Computed values

According to LDA, HfCl2IBr [No. 7] (remark: doubtful: it includes the strain energy of another functional's geometry) has an excess enthalpy over a mechanical mixture of P2/c HfCl2Br2 and P2/c HfCl2I2 of 2.614 meV atom⁻¹.
At the HSEsol level, Hf2Cl4I3Br [No. 1] (remark: doubtful: it includes the strain energy of another functional's geometry) shows an excess enthalpy over a mechanical mixture of P2/c HfCl2Br2 and P2/c HfCl2I2 of 0.688 meV atom⁻¹.